MgCu$_2$K$_3$F$_9$ [No. 123] by r2SCAN => shear modulus 40.3 GPa, elastic modulus (E) 104 GPa, ν 0.29, ρ 3.80 g/cc, K 84.7 GPa, universal anisotropy 0.00
KNb3O8 [Cmcm] by r2SCAN => shear modulus 25.7 GPa, elastic modulus (E) 68.4 GPa, ν 0.33, ρ 4.08 g/cc, K 60.6 GPa, universal anisotropy 3.4
CuPSe [No. 62] by r2SCAN => shear modulus 28.6 GPa, elastic modulus (E) 76.5 GPa, ν 0.34, ρ 4.97 g/cc, K 76.4 GPa, universal anisotropy 1.7
SrGa$_3$B$_4$O$_{12}$ [No. 155] by r2SCAN => shear modulus 60.4 GPa, elastic modulus (E) 162 GPa, ν 0.34, ρ 4.43 g/cc, K 159 GPa, universal anisotropy 0.63
AlInHfSc [No. 99] by r2SCAN => shear modulus 51.2 GPa, elastic modulus (E) 130 GPa, ν 0.26, ρ 7.46 g/cc, K 91.9 GPa, universal anisotropy 0.57
Al$_2$Rh$_2$NiCrTi$_2$ [No. 115] by r2SCAN => shear modulus 80.4 GPa, elastic modulus (E) 209 GPa, ν 0.30, ρ 7.09 g/cc, K 173 GPa, universal anisotropy 1.2
CsMoO$_6$P [No. 70] by r2SCAN => shear modulus 26.6 GPa, elastic modulus (E) 67.8 GPa, ν 0.28, ρ 4.16 g/cc, K 49.4 GPa, universal anisotropy 0.40
TaYGe [No. 139] by r2SCAN => shear modulus 57.4 GPa, elastic modulus (E) 146 GPa, ν 0.27, ρ 8.98 g/cc, K 107 GPa, universal anisotropy 2.9
Ta$_2$Sr$_3$O$_8$ [No. 15] by r2SCAN => shear modulus 39.2 GPa, elastic modulus (E) 103 GPa, ν 0.32, ρ 6.29 g/cc, K 91.7 GPa, universal anisotropy 0.75
Zn$_{17}$Ca$_2$ [No. 166] by r2SCAN => shear modulus 47.2 GPa, elastic modulus (E) 118 GPa, ν 0.25, ρ 6.59 g/cc, K 79.9 GPa, universal anisotropy 0.07
MnMg$_2$N$_3$ [No. 36] by r2SCAN => shear modulus 41.5 GPa, elastic modulus (E) 111 GPa, ν 0.34, ρ 3.45 g/cc, K 82.3 GPa, universal anisotropy 9.3
Sn$_2$Pt$_2$VSc [No. 31] by r2SCAN => shear modulus 53.8 GPa, elastic modulus (E) 141 GPa, ν 0.31, ρ 9.88 g/cc, K 123 GPa, universal anisotropy 0.08